* Mo, (110) film, about 9 Å thick, with Nb for the outermost Mo: DFT-PBE mean distance to the nearest neighbour 2.730 Å, height between the outermost atoms 6.731 Å, distance from a replaced site to the nearest atom of the rest of the film 2.753 Å